- gaseous Co(SiH3), name: (silyl)cobalt: ωB97M-V//ωB97X-D3(BJ) (remark: a ground state's spin is unsure) energy change of the anion on relaxation from the neutral geometry -0.05 eV
- one Ca atom on free-standing single-layer h-BN with a tetravacancy (one N and its three neighbours) where O replaces each of the 6 rim atoms: r2SCAN+rVV10 (remark: not checked against measurements; the atom falls into the opening, which then holds it; leaving the opening costs more) through-plane migration barrier across the sheet from the landing site 0.00 eV
- gas-phase reaction PH2(NMe2) → PH2 + NMe2: CCSD(T)//PBE0-D3(BJ) (remark: not checked against measurements) ΔH_diss(298 K) of the bond 276.0 kJ mol⁻¹
- the Σ17 (223)[1-10] symmetric tilt grain boundary in rock-salt HfN: DFT (r2SCAN) (remark: not checked against measurements; a lower structure may exist; may depend on the cell's size) ideal work of separation referenced to relaxed pristine surfaces 3.39 J m-2
- removal of one hydrogen atom from an isolated MoHF5 molecule to leave MoF5: ωB97M-V//ωB97X-D3(BJ) (remark: not checked against measurements) bond dissociation energy (BDE) at 0 K 1.06 eV
- Pb single atom on free-standing graphene with a V_C defect whose 3 nearest-neighbour atoms are substituted by N: RPBE on r2SCAN+rVV10 geometries (remark: the same calculation in r2SCAN+rVV10 missed its lab check) maximum binding energy over all sites, relative to the free atom (positive = bound) 2.96 eV, transition-state energy for penetration relative to the free atom 2.82 eV, energy change from an adatom on the pristine sheet to the most stable site -2.98 eV, ΔETS for passing through the sheet (ref. adatom on pristine sheet) 2.79 eV
- a-InGaZnO (In:Ga:Zn = 1:2:1), O atom (bonded to 1 In, 1 Ga and 1 Zn at 1.79 to 2.15 Å), defect-free, melt-quenched sample 2: LAK on r2SCAN geometries (remark: such values missed their lab check; a learned potential made the glass) ¹⁷O quadrupolar coupling constant C_Q 5.13 MHz
- a-InGaZnO (In:Ga:Zn = 2:1:2), O atom (of a hydroxyl; neighbours In at 2.21 Å (which has 6 O), In at 2.32 Å (6 O), In at 2.34 Å (5 O); H at 0.993 Å; 0.99 Å from the defect) at interstitial H (charge +1; as a hydroxyl; nearest metals In at 2.5 Å, Ga at 2.7 Å, In at 2.7 Å, In at 2.9 Å and Ga at 2.9 Å): LAK with a full core hole on r2SCAN geometries (remark: such values missed their lab check; a learned potential made the glass) O K-edge XANES onset shift (same atom, with defect minus without) 1.63 eV, O K-edge absorption centroid shift relative to the same atom without the defect 1.08 eV